DFT results

According to DFT-r2SCAN, Ti4Mo3Pt [Pmmm, no. 47] has an unscreened Drude plasma energy of 5.68 eV, a smallest principal Drude plasma energy ħω_p of 4.68 eV, an energy of the lowest plasmon mode of 10.97 eV, a plasmonic figure of merit −ε′/ε″ at 633 nm of 0.17, an opaque-surface solar absorptance α_sol of 35 % and a T_vis of a 10 nm film of 21 %.
At the DFT-r2SCAN level, Sc6As2PSe3 [C2/m, no. 12] shows a real part of the dielectric constant at a wavelength of 633 nm of 5.7 and an imaginary part of the dielectric function at 633 nm of 5.2.
According to DFT-r2SCAN, Hf2Pd3 [Cmcm, no. 63] has a mean Bader atomic volume of hafnium of 13.4 Å^3 and a mean Bader atomic volume of palladium of 20.0 Å^3.
According to r²SCAN shifted to the HSE06 gap+SOC, cubic double perovskite Ba2BiTaO6 has a direct absorption onset at α = 10 μm⁻¹ of 3.61 eV, a direct contribution to the absorption coefficient at 589 nm of 0.00 per μm and a limiting efficiency of a 0.5-micrometre-thick solar cell based on the direct absorption spectrum of 4.0 %.
According to DFT-r2SCAN, BaAg3In2 [Cmcm, no. 63] has an Ag–In nearest-neighbor distance of 2.80 Å, a NN Ag–Ag separation of 2.81 Å and a Ba–Ag nearest-neighbor distance of 3.51 Å.
According to DFT-r2SCAN, YIrAl5 [P4/mmm, no. 123] has a mean Bader atomic volume of yttrium of 15.4 Å^3, a mean Bader atomic volume of iridium of 41.7 Å^3 and a mean Bader atomic volume of aluminum of 13.9 Å^3.
According to DFT-r2SCAN, MnScSe3 [R-3, no. 148] has a density of states at the Fermi energy of 0.37 per eV per atom.
At the DFT-r2SCAN level, CdSO4·H2O [P21/c] shows a G-modulus of 20.5 GPa, a Young modulus of 52.7 GPa, a transverse contraction ratio of 0.28, a ρ of 3.84 g/cm³, an inverse volume compressibility of 35.9 GPa and an A^U of 1.5. In experiments on it, the density is 3.79 g/cm³ (monoclinic).